Simulation summary

[TASK] interstitial H near the interface of SiO2 on Si0.5Ge0.5(001) strained to Si, 5.6 Å into the amorphous SiO2 from interface 1, bonded to 1 O at charge +1, bonded to 1 Si at charge -1 (remark: one site in one model; one charge is only metastable; its depth differs with its charge; the same calculation in HSE06 missed its lab check): defect transition level (+1/-1) above EV of Si0.5Ge0.5 = -0.02 eV, defect transition level (0/-1) above EV of Si0.5Ge0.5 = -0.74 eV
[HSE06] H interstitial at the interface of coherently strained Si0.5Ge0.5 on Si(001), z = 8.1 Å into Si0.5Ge0.5 from interface 1, at charge +1 1 Ge and 1 Si neighbours, at charge -1 1 Si neighbours (remark: one site in one model; one charge is only metastable; this method missed its lab check): defect transition level (0/-1) above EV of Si0.5Ge0.5 = -0.04 eV, energy from the 0/-1 defect transition level up to the Si0.5Ge0.5 CBM = 0.78 eV, Et − Ev (0/-1), Si = 0.47 eV, energy from the 0/-1 defect level up to the conduction band minimum of silicon = 0.66 eV
[HSE06] interstitial H near the interface of HfO2/SiO2 on Si0.5Ge0.5(001) strained to Si, 3.0 Å into the amorphous SiO2 from interface 2, the first interface of SiO2 with HfO2, bonded to 1 O at charge +1, bonded to 1 Si at charge -1 (remark: one site in one model; one charge is only metastable; a lower state of another sort isn't counted; this method missed its lab check): defect transition level (+1/-1) above EV of Si0.5Ge0.5 = -0.36 eV, energy from the +1/-1 defect transition level up to the Si0.5Ge0.5 CBM = 1.09 eV, +1/-1 CTL referenced to the VBM of amorphous SiO2 = 3.88 eV, depth of the (+1/-1) defect level below the conduction band edge of amorphous SiO2 = 3.59 eV, +1/-1 CTL referenced to the VBM of amorphous HfO2 = 3.35 eV, depth of the (+1/-1) defect level below the conduction band edge of amorphous HfO2 = 2.20 eV